First-principles data

Crystal	Symmetry	Theory	Result
In₂S₃	Cmc2₁, no. 36	r2SCAN+rVV10	In-projected ⟨ωph⟩ 119 cm-1; S-projected ⟨ωph⟩ 243 cm-1
Sr2CaTe3	Immm	r2SCAN+rVV10	Sr-projected ⟨ωph⟩ 110 cm-1; Ca-projected ⟨ωph⟩ 146 cm-1; Te-projected ⟨ωph⟩ 91 cm-1
CdSnSbAs	I2₁2₁2₁, no. 24	r2SCAN+rVV10	mean phonon frequency 127 cm-1; Debye temperature ΘD based on the mean phonon frequency ⟨ω⟩ 243 K; widest phononic band gap 0 cm-1; ZPE 23.5 meV atom⁻¹; specific heat at constant volume at 298 K 0.224 J/(g K)
BiBr3	C2/m	r2SCAN+rVV10	Bi-projected ⟨ωph⟩ 80 cm-1; Br-projected ⟨ωph⟩ 93 cm-1
RbCaBr₃	Pnma, no. 62	r2SCAN+rVV10	Rb-projected ⟨ωph⟩ 65 cm-1; Ca-projected ⟨ωph⟩ 182 cm-1; Br-projected ⟨ωph⟩ 85 cm-1
K₃SbS₃	P2₁3, no. 198	r2SCAN+rVV10	K-projected ⟨ωph⟩ 113 cm-1; Sb-projected ⟨ωph⟩ 121 cm-1; S-projected ⟨ωph⟩ 192 cm-1
AgCrSnSe₂S₂	Imm2, no. 44	DFT-r2SCAN	Ag-projected ⟨ωph⟩ 84 cm-1; Cr-projected ⟨ωph⟩ 219 cm-1; Sn-projected ⟨ωph⟩ 130 cm-1; Se-projected ⟨ωph⟩ 159 cm-1; S-projected ⟨ωph⟩ 246 cm-1
Li₂Ag₂TiS₄	I4̄2m, no. 121	DFT-r2SCAN	Li-projected ⟨ωph⟩ 269 cm-1; Ag-projected ⟨ωph⟩ 79 cm-1; Ti-projected ⟨ωph⟩ 289 cm-1; S-projected ⟨ωph⟩ 237 cm-1
MgB₂C₂	Pnnm, no. 58	DFT-r2SCAN	Mg-projected ⟨ωph⟩ 292 cm-1; B-projected ⟨ωph⟩ 782 cm-1; C-projected ⟨ωph⟩ 732 cm-1
Pt2GaCrO8	Cmmm	DFT-r2SCAN	Pt-projected ⟨ωph⟩ 214 cm-1; Ga-projected ⟨ωph⟩ 217 cm-1; Cr-projected ⟨ωph⟩ 308 cm-1; O-projected ⟨ωph⟩ 500 cm-1
ferropseudobrookite (FeTi₂O₅)	-	r2SCAN+U	Fe-projected ⟨ωph⟩ 200 cm-1; Ti-projected ⟨ωph⟩ 313 cm-1; O-projected ⟨ωph⟩ 431 cm-1
NdRh4B4	P42/nmc	DFT-r2SCAN	Nd-projected ⟨ωph⟩ 124 cm-1; Rh-projected ⟨ωph⟩ 164 cm-1; B-projected ⟨ωph⟩ 443 cm-1